Simulation summary

When the crystalline TaTiC₂–HfO₂ interface is calculated with r2SCAN with HSE06 band edges (remark: a learned potential made the glass; doubtful), the p-type Schottky barrier is 3.936 eV.

We ran r2SCAN with HSE06 band edges on a Hf/InGaP₂(001) Schottky junction (remark: this method failed a lab check: a barrier's change between two contacts on one III–V crystal; this method failed a lab check: a barrier's change between two nitrides or other such compounds on Si or Ge) and found that its n-type Schottky barrier is 0.79 eV and its p-type Schottky barrier is 0.94 eV.

When a TiAl/CdTe(110) Schottky junction is calculated with r2SCAN with HSE06 band edges (remark: this method failed a lab check: a barrier's change between two contacts on one III–V crystal; this method failed a lab check: a barrier's change between two nitrides or other such compounds on Si or Ge), the n-type Schottky barrier is -0.03 eV and the p-type Schottky barrier is 1.27 eV.

When P4/mcc NbTe4(110) on C2/c Nb2O5(001) is calculated with r2SCAN+rVV10 (remark: this method failed a lab check: work of separation), the ideal work of separation is 0.22 J/m^2.